{"formula": "KTlO", "sg": "C2/m, #12", "xc": "HSE06 with spin-orbit coupling", "calculated band gap [eV]": 1.9}
{"formula": "SnF₃", "sg": "R-3, #148", "xc": "r²SCAN", "calculated band gap [eV]": 3.7}
{"formula": "ordered Ga₀.₄Al₀.₆", "sg": "P4/mmm, #123", "xc": "r²SCAN", "calculated band gap [eV]": 0.0}
{"formula": "Mg6HfO8", "sg": "Fm-3m", "xc": "HSE06", "calculated band gap [eV]": 6.2}
{"formula": "AgAlH₄", "sg": "I-4, #82", "xc": "r²SCAN", "calculated band gap [eV]": 3.5}
{"formula": "Cs₂PoBr₆", "sg": "Fm-3m, #225", "case": "start: HSE06", "xc": "GW (G0W0@HSE06)", "calculated band gap [eV]": 4.2}
{"formula": "beta-SrCN₂", "sg": "R-3m, #166", "xc": "HSE06", "calculated band gap [eV]": 4.4}
{"formula": "BaThBr₆", "sg": "Pmma, #51", "xc": "HSE06", "calculated band gap [eV]": 4.0}
{"formula": "L12 Pt₃Pb", "sg": "Pm-3m, #221", "xc": "r²SCAN", "calculated band gap [eV]": 0.0}
{"formula": "Li₂TiS₃", "sg": "C2/c, #15", "xc": "HSE06", "calculated band gap [eV]": 1.6}
{"formula": "ordered Ga₀.₅Al₀.₅Sb", "sg": "R3m, #160", "xc": "r²SCAN", "calculated band gap [eV]": 0.7}
{"formula": "CaZn₂Ga₂", "sg": "I4/mmm, #139", "xc": "r²SCAN", "calculated band gap [eV]": 0.0}
{"formula": "NaSrBiI₂", "sg": "I4/mmm, #139", "xc": "r2SCAN+rVV10", "calculated band gap [eV]": 0.0}
{"formula": "Nb2RuH2", "sg": "I4/mmm", "xc": "r²SCAN", "calculated band gap [eV]": 0.0}
{"formula": "CaB₂O₄(I)", "xc": "r²SCAN", "calculated band gap [eV]": 6.0}
{"formula": "Ti4MoRuB4", "sg": "P4/m", "xc": "r²SCAN", "calculated band gap [eV]": 0.0}